Compound	Space group	System	Theory	Remark	Result	measured
AgSnSeF	P4/nmm	-	HSE06	-	theoretical direct band gap 2.018 eV	-
rhombohedral As2 B5 Bi2 Sb1	R3m	+2% biaxial strain in the (0001) plane	r²SCAN+SOC	-	cell volume per atom 17.9 Å^3/atom	-
rhombohedral Br6 Ni1 Pt1	R-3	-	BLYP	not the ground state	net magnetization 0.24 μB/atom	-
orthorhombic Al2 Ge1 O4	Ama2	-	HSE06+BSE	-	electron–hole binding energy of the lowest direct excitonic state 0.857 eV; lowest optically allowed excitonic transition energy 4.558 eV; RI at 589 nm (incl. excitons) 1.953	-
orthorhombic As1 Cu1 Se1	Pnma	on the lattice of CuAsTe	PBEsol	-	density of electronic states g(E) within roughly 0.4 eV on either side of the Fermi level 0.188 states/eV per atom	-
cubic Al2 Ru1 Ti1	F-43m	-	LDA	-	hole effective mass m_h* harmonically averaged over directions 0.602 m0	-
SrCaSn2Te4	P2/m	-	HSE06	-	theoretical VBM–CBM gap 1.58 eV	-
hexagonal Nb1 Rb1 S2	P-6m2	-	r²SCAN	-	hole effective mass m_h* harmonically averaged over directions 0.462 m0	-
triclinic Br5 Cl1 Ga2 Rb2	P1	-	PBEsol	-	effective mass of electrons 0.73 m0	-
hexagonal N3 Ti2 Zr1	P-6m2	-	r²SCAN	doubtful	basal-plane ρ_e-ph at 300 K 36.19 μΩ·cm; c-axis electron-phonon resistivity at 300 K 13.26 μΩ·cm; total EPC strength λ 0.432; mean free path l_e of conduction electrons at 300 K 6.513 nm	-
tetragonal Al2 Ga1 N4 Y1	P-42m	-	PET-MAD-S 1.6 (machine-learned potential)	-	cell volume per atom 12.4 Å^3/atom	-
NaH	P63/mmc	-	PBEsol	-	min. optical phonon freq. at Γ (imag. as negative) 111.8 cm⁻¹; relative permittivity ε_r (electronic contribution, averaged over directions) 3.259; n_avg (long-wavelength limit, mean over directions) 1.805; optical birefringence (extraordinary minus ordinary) -0.021	NaH (B1, Fm-3m): refractive index = 1.47 (at 589 nm)